Simulation summary

Calculations on Mg2IrSi (space group P6_3/mmc, no. 194) with DFT (r2SCAN) yield a visible light transmission (VLT) through a 10 nm film of 30 %.

With DFT (r2SCAN), we obtain for Ca2PdH6 (space group I4/mmm) a visible light transmission (VLT) through a 10 nm film of 73 %.